Calculated properties

Q: What does rev-vdW-DF2 give for a (100)-oriented surface of MgS2SeZn2 in Imm2 (7.8 Å thin film)?
A: The VBM depth below vacuum is 6.1 eV.

Task: estimate the EV93 result for a (11-20)-oriented surface of CdInPSe in R3m (10.5 Å thin film).
Answer: VBM depth below vacuum 5.2 eV